Calculated properties

Lu2Sn2O7 in C2/m, No. 12 by hybrid DFT (HSE06) → lowest optical phonon at the zone centre (negative if imaginary) 83.78 cm⁻¹
Pt5Pb3 in Cmmm by hybrid DFT (HSE06) → lowest optical phonon at the zone centre (negative if imaginary) -39.07 cm⁻¹
Hf3ZrSe5Te3 in P3m1, No. 156, in the unit cell of Hf3TiSe5Te3 by r2SCAN+rVV10 → lowest optical phonon at the zone centre (negative if imaginary) 15.73 cm⁻¹
TaRuNiAl in P4mm by MACE-MPA-0 (machine-learned potential) (remark: doubtful: it relaxed to a cell whose proportions differ from the given one's by over 8%) → lowest optical phonon at the zone centre (negative if imaginary) 116.7 cm⁻¹
Ta3Au2 in I4/mmm, No. 139 by SevenNet-l3i5 (machine-learned potential) → lowest optical phonon at the zone centre (negative if imaginary) 70.99 cm⁻¹
MgZrZn in P4/nmm, No. 129 by DFT (r2SCAN) → lowest optical phonon at the zone centre (negative if imaginary) 76.98 cm⁻¹
WMo8 in I4/mmm, No. 139, (100)-plane biaxial strain: +3.6%, cell clamped out of plane by DFT (r2SCAN) → lowest optical phonon at the zone centre (negative if imaginary) 107.2 cm⁻¹
Se2S in C2, No. 5, under biaxial strain of -0.5% in the (010) plane by rVV10 (remark: doubtful: it relaxed to a cell whose proportions differ from the given one's by over 8%) → lowest optical phonon at the zone centre (negative if imaginary) 118.2 cm⁻¹
NaTlFe2Te4 in C2 by PET-OMat-S (machine-learned potential) (remark: doubtful: it relaxed to a cell whose proportions differ from the given one's by over 8%) → lowest optical phonon at the zone centre (negative if imaginary) 22.82 cm⁻¹
LiAcPH in P4/nmm by SevenNet-0 (machine-learned potential) → lowest optical phonon at the zone centre (negative if imaginary) 64.42 cm⁻¹
Tl2PdHgCl6 in C2/m by DFT (r2SCAN) → lowest optical phonon at the zone centre (negative if imaginary) 27.50 cm⁻¹, mean electronic relative permittivity 4.029, long-wavelength refractive index (mean over directions) 2.007
In4N2PAs in I-42m, No. 121 by PET-OMat-S (machine-learned potential) → lowest optical phonon at the zone centre (negative if imaginary) 80.53 cm⁻¹
CoPd3 in P4/mmm, No. 123 by MEAM (force field) → lowest optical phonon at the zone centre (negative if imaginary) 105.6 cm⁻¹
Sr2AuAs in Fm-3m, No. 225, in the unit cell of Ca2AuAs by vdW-DF → lowest optical phonon at the zone centre (negative if imaginary) 94.59 cm⁻¹
Hf4Si3Ge in Pm, No. 6, in the unit cell of Pt4Si3Ge by SevenNet-0 (machine-learned potential) → lowest optical phonon at the zone centre (negative if imaginary) 51.64 cm⁻¹
wurtzite MnTe by DFT (PBEsol) (remark: not the ground state) → lowest optical phonon at the zone centre (negative if imaginary) 30.61 cm⁻¹
YNiSiN in P4/nmm, No. 129 by DFT (PBEsol) → lowest optical phonon at the zone centre (negative if imaginary) 139.2 cm⁻¹, resistivity from phonons at 300 K (in the basal plane) 24.23 μΩ cm, resistivity from phonons at 300 K (along c) 26.17 μΩ cm, electron-phonon coupling constant λ 0.301, electrons' mean free path at 300 K 7.623 nm
Ca2FeCo3Si2P2 in C2, No. 5, under biaxial strain of -1.2% in the (001) plane by DFT (r2SCAN) → lowest optical phonon at the zone centre (negative if imaginary) 177.9 cm⁻¹
Mo2RuNi in Cmmm, No. 65 by DFT (PBEsol) → lowest optical phonon at the zone centre (negative if imaginary) 82.41 cm⁻¹, electron-phonon coupling constant λ 0.441, electrons' mean free path at 300 K 6.766 nm
In5AlN3As3 in P3m1, No. 156 by PET-OMat-S (machine-learned potential) → lowest optical phonon at the zone centre (negative if imaginary) 26.93 cm⁻¹
SeO2 in P42/mbc, +2.25% shear strain between [110] and [001] by SevenNet-0+D3(BJ) (machine-learned potential) → lowest optical phonon at the zone centre (negative if imaginary) 30.17 cm⁻¹
HfO2 in Pca21 by DFT (PBEsol) → lowest optical phonon at the zone centre (negative if imaginary) 120.0 cm⁻¹, mean lattice thermal conductivity at 300 K 11.48 W/(m K), mean lattice thermal conductivity at 300 K with a single isotope of each element 11.52 W/(m K) [measured: HfO2 (phase not stated): thermal conductivity = 1.73 W/(m K) (ceramic)]
ZrNbAl4 in F-43m, No. 216 by DFT (PBEsol) → lowest optical phonon at the zone centre (negative if imaginary) 142.5 cm⁻¹
CsLiCdTe2 in I-4m2 by MACE-MPA-0+D3(BJ) (machine-learned potential) → lowest optical phonon at the zone centre (negative if imaginary) 47.82 cm⁻¹
alpha-B by DFT (r2SCAN) → lowest optical phonon at the zone centre (negative if imaginary) 487.1 cm⁻¹
YHBrI in P63mc, No. 186, external pressure of 3 GPa by rVV10 → lowest optical phonon at the zone centre (negative if imaginary) 29.28 cm⁻¹
Sc2HfCu in P4/mmm, No. 123 by MACE-MPA-0 (machine-learned potential) → lowest optical phonon at the zone centre (negative if imaginary) 96.37 cm⁻¹
LaTaAsO in P4/nmm, No. 129, in the unit cell of LaTaPO by DFT (PBEsol) → lowest optical phonon at the zone centre (negative if imaginary) 74.23 cm⁻¹
CrHfWN3 in P3m1, No. 156, in the unit cell of CrTiWN3 by DFT (r2SCAN) → lowest optical phonon at the zone centre (negative if imaginary) 127.0 cm⁻¹
zinc-blende HgSe, under biaxial strain of -2% in the (110) plane by PET-OMat-S (machine-learned potential) → lowest optical phonon at the zone centre (negative if imaginary) 118.2 cm⁻¹
PbCd5Se6 in C2/m, No. 12 by DFT (PBEsol) → lowest optical phonon at the zone centre (negative if imaginary) 54.46 cm⁻¹
In2GaAs3 in P3m1, No. 156 by DFT (r2SCAN) → lowest optical phonon at the zone centre (negative if imaginary) 30.90 cm⁻¹